Computed values

With r2SCAN shifted to the HSE06 gap, we obtain for monoclinic gold(III) phosphate (space group C2/c) a static index of refraction (electronic only) of 1.93, an ε∞ of 3.72, a refractive index at 589 nm of 2.00, a birefringence in the long-wavelength limit of 0.241, a Δn(589 nm) of 0.268 and an Abbe coefficient of 18.
Calculations on Ca2ScGaSe5 (space group Cmc21) with r2SCAN shifted to the HSE06 gap yield a static index of refraction (electronic only) of 2.57, an ε∞ of 6.63, a refractive index at 589 nm of 2.80, a birefringence in the long-wavelength limit of 0.065, a Δn(589 nm) of 0.114 and a photon energy hν at the 1 per micron onset of direct absorption of 2.45 eV.
With r2SCAN+rVV10 shifted to the HSE06 gap, we obtain for monoclinic LiNaTeSe₃ (space group P2₁/m) a static index of refraction (electronic only) of 3.33, an ε∞ of 11.1, a refractive index at 589 nm of 3.97, a birefringence in the long-wavelength limit of 0.509, a Δn(589 nm) of 0.815 and a photon energy hν at the 1 per micron onset of direct absorption of 1.39 eV.
Calculations on orthorhombic BiSrBa₂Na₃Sb₂ (space group Amm2) with r2SCAN+rVV10 shifted to the HSE06 gap yield a static index of refraction (electronic only) of 2.97, an ε∞ of 8.83, a refractive index at 589 nm of 3.85, a birefringence in the long-wavelength limit of 0.005, a Δn(589 nm) of 0.469 and a photon energy hν at the 1 per micron onset of direct absorption of 1.56 eV.
Calculations on triclinic C₈H₂₀Cl₂CoN₄O₄ (space group P1̄) with r2SCAN+rVV10 shifted to the HSE06 gap yield a static index of refraction (electronic only) of 1.59, an ε∞ of 2.52, a refractive index at 589 nm of 1.60, a birefringence in the long-wavelength limit of 0.124, a Δn(589 nm) of 0.131 and an Abbe coefficient of 56.
Calculations on rhombohedral ULu₆O₁₂ with r2SCAN shifted to the HSE06 gap yield a static index of refraction (electronic only) of 2.00, an ε∞ of 4.00, a refractive index at 589 nm of 2.04, a birefringence in the long-wavelength limit of 0.042, a Δn(589 nm) of 0.044 and an Abbe coefficient of 38.
With r2SCAN+U shifted to the HSE06 gap, we obtain for hexagonal MnP₂O₇ (space group P6₃/m) a static index of refraction (electronic only) of 1.86, an ε∞ of 3.48, a refractive index at 589 nm of 1.93, a birefringence in the long-wavelength limit of 0.064, a Δn(589 nm) of 0.077 and an Abbe coefficient of 16.
Calculations on monoclinic LaPb₂NaSe₄ (space group P2/m) with r2SCAN shifted to the HSE06 gap + SOC yield a static index of refraction (electronic only) of 3.02, an ε∞ of 9.14, a refractive index at 589 nm of 3.66, a birefringence in the long-wavelength limit of 0.142, a Δn(589 nm) of 0.335 and a photon energy hν at the 1 per micron onset of direct absorption of 1.71 eV.